Computed values

Ba2SnTe3 [C2/c], (001) surface, 13.6 Å film by r2SCAN+SOC (remark: doubtful: it includes the strain energy of another functional's geometry) -> surface energy σ 0.3 J m⁻²
AgCuF3(100) [Pnma], 11.1 Å film by HISS (remark: doubtful) -> CBM depth below vacuum 4.2 eV
Cd3Se2Te [P31m], Ga_Cd defect (next to 4 Se), 1 in 18 by DFT-HSE06 (remark: doubtful: it includes the strain energy of another functional's geometry) -> substitution energy 1.2 eV
RhCo5Ni2 [Pmmn], (100) surface, 4.0 Å film by DFT-HSE06 -> theoretical band-gap energy 0.0 eV
Li5PbNb2O8 [P2], far pair by HISS -> theoretical largest Eg near the Fermi energy 1.901 eV, theoretical HOMO-LUMO energy gap ΔEHL 1.106 eV
ordered CoTeCl0.5Br0.5 [Pmm2] by DFT-HSE06 (remark: doubtful) -> density of states within about 0.2 eV of the Fermi energy 0.114 states/eV per atom, electron spin polarization in an energy window around EF 7.12 %
Ti2MoRu [P4/mmm], V_Mo[0] defect, 32-atom cell by DFT-PBEsol -> density of states within about 0.4 eV of the Fermi energy 0.915 states/eV per atom
YNb2B6, film with its surfaces parallel to the (10-10) planes, about 14 Å thick ({11-20} on the underlying hexagonal axes), with Ta for the outermost Nb by DFT-PBEsol -> mean NN distance 2.004 angstrom, distance between the outermost atomic planes 12.60 angstrom, shortest interatomic distance between a substituted site and the remainder of the film 2.437 angstrom
Au3SbBi2(100) [Cmcm], 13.6 Å film by DFT-r2SCAN -> mean NN distance 2.840 angstrom, film thickness measured between the outermost atomic centers 11.43 angstrom, min. internuclear distance 2.794 angstrom
Pb2HgO2Cl2(110) [C2/m], 11.0 Å film by HSE03 -> theoretical band-gap energy 3.3 eV
ordered In0.6Al0.4As0.2Sb0.8(100) [C2], 5.0 Å film by DFT-PBEsol -> VBM depth below vacuum 4.7 eV
Cd2SnO4 [C2/m] by DFT-HSE06 -> E_f -1.3 eV/atom